Within rev-vdW-DF2, F adatom on Al/Rh-terminated RhAl(110) pre-dosed with Al(CH3) at 5.9 nm⁻² (1.01 nm² cell) (remark: the surface itself rearranges) is found to have a nearest-neighbour F_ads–Al_surf distance of 1.73 Å.